First-principles data

PBEsol predicts that AuCu$_{5}$Sn$_{6}$ (P$\bar{3}$m1) (-3% biaxial strain in the (10-10) plane) has a lattice parameter c of 14.77 Å, a density of 9.210 g/cc, a mean nearest-neighbour (NN) spacing of 2.553 Å, a d$_{min}$(Cu–first shell) of 2.396 Å, a maximum distance from Cu to its first-shell neighbors of 2.701 Å and a strain along the (10$\bar{1}$0) plane normal of 3.205 %. PBEsol predicts that GeSi5N8 (I-4) (-3% uniaxial strain along [110]) has a lattice parameter c of 6.674 Å, a density of 3.957 g/cc, a mean nearest-neighbour (NN) spacing of 1.740 Å, a d$_{min}$(Ge–first shell) of 1.824 Å, a maximum distance from Ge to its first-shell neighbors of 1.832 Å and a mean strain normal to the load axis of 0.817 %. PBEsol predicts that La$_{2}$ScAlO$_{6}$ (I4/m) (+1% uniaxial strain along [100]) has a lattice parameter c of 7.834 Å, a density of 6.214 g/cc, a mean nearest-neighbour (NN) spacing of 2.030 Å, a d$_{min}$(Al–first shell) of 1.878 Å, a maximum distance from Al to its first-shell neighbors of 1.928 Å and a mean strain normal to the load axis of -0.241 %. PBEsol gives V$_{2}$Al$_{5}$ (P4/mbm) (-0.5% uniaxial strain along [100]) a lattice parameter c of 2.698 Å, a density of 3.646 g/cc, a mean nearest-neighbour (NN) spacing of 2.661 Å, a d$_{min}$(Al–first shell) of 2.640 Å, a maximum distance from Al to its first-shell neighbors of 2.923 Å and a mean strain normal to the load axis of 0.090 %. PBE predicts that Mn$_{6}$AuGaC$_{2}$ (P4/mmm) (+0.5% biaxial strain in the (100) plane) has a lattice parameter c of 7.802 Å, a density of 8.610 g/cc, a mean nearest-neighbour (NN) spacing of 2.106 Å, a d$_{min}$(C–first shell) of 1.945 Å, a maximum distance from C to its first-shell neighbors of 1.973 Å and a strain along the (100) plane normal of -0.471 %. PBE gives Cs$_{2}$Rb$_{2}$Cl$_{3}$Br (P4mm) (+1.6% biaxial strain in the (100) plane) a lattice parameter c of 8.462 Å, a density of 3.535 g/cc, a mean nearest-neighbour (NN) spacing of 3.553 Å, a d$_{min}$(Cl–first shell) of 3.514 Å, a maximum distance from Cl to its first-shell neighbors of 4.399 Å and a strain along the (100) plane normal of -1.351 %. PBE gives LuF$_{3}$ (P$\bar{3}$m1) (+2.4% biaxial strain in the (0001) plane) (remark: doubtful) a lattice parameter c of 4.239 Å and a d$_{min}$(F–first shell) of 2.119 Å. rev-vdW-DF2 gives CrVAs2Cl2 (P-6m2, no. 187) (+0.5% [11-20] uniaxial strain) a lattice parameter c of 26.39 Å, a density of 4.997 g/cc, a mean nearest-neighbour (NN) spacing of 2.424 Å, a d$_{min}$(Cl–first shell) of 2.306 Å, a maximum distance from Cl to its first-shell neighbors of 2.391 Å and a mean strain normal to the load axis of -0.159 %. LDA gives Tl5Bi3 (I4/mcm) (+1.5% uniaxial strain along [100]) a lattice parameter c of 13.84 Å, a density of 11.73 g/cc, a mean nearest-neighbour (NN) spacing of 3.231 Å, a d$_{min}$(Tl–first shell) of 3.165 Å, a maximum distance from Tl to its first-shell neighbors of 3.884 Å and a mean strain normal to the load axis of -0.656 %. PBE gives K2NCl (P-6m2) (remark: doubtful) a lattice parameter c of 13.15 Å and a K-site bond length averaged over the 6 nearest neighbours of 3.174 Å. rVV10 predicts that MgO (P4/mmm) (remark: doubtful) has a lattice parameter c of 3.966 Å. PBEsol predicts that Hg$_{4}$S$_{2}$SeTe (P3m1) (remark: doubtful) has a lattice parameter c of 14.19 Å. PBE gives CaCoO$_{2}$ (P4/mmm) (-2% uniaxial strain along [100]) a lattice parameter c of 3.257 Å, a density of 4.666 g/cc, a mean nearest-neighbour (NN) spacing of 2.030 Å, a d$_{min}$(O–first shell) of 1.863 Å, a maximum distance from O to its first-shell neighbors of 1.920 Å and a mean strain normal to the load axis of 0.708 %. PBE predicts that LaYSc$_{2}$O$_{6}$ (P$\bar{3}$m1) (+3% biaxial strain in the (10-10) plane) has a lattice parameter c of 12.77 Å, a density of 4.594 g/cc, a mean nearest-neighbour (NN) spacing of 2.147 Å, a d$_{min}$(La–first shell) of 2.404 Å, a maximum distance from La to its first-shell neighbors of 2.438 Å and a strain along the (10$\bar{1}$0) plane normal of -2.894 %. r²SCAN gives Hf3Nb2N5 (R-3m) (+1% uniaxial strain along [1-100]) a lattice parameter c of 38.72 Å, a density of 11.70 g/cc, a mean nearest-neighbour (NN) spacing of 2.229 Å, a d$_{min}$(Nb–first shell) of 2.232 Å, a maximum distance from Nb to its first-shell neighbors of 2.240 Å and a mean strain normal to the load axis of -0.294 %. r²SCAN predicts that Mo$_{4}$AlC$_{3}$ (P6$_{3}$/mmc) (+3% uniaxial strain along [11-20]) has a lattice parameter c of 23.15 Å, a density of 7.566 g/cc, a mean nearest-neighbour (NN) spacing of 2.195 Å, a d$_{min}$(C–first shell) of 2.043 Å, a maximum distance from C to its first-shell neighbors of 2.255 Å and a mean strain normal to the load axis of -0.887 %.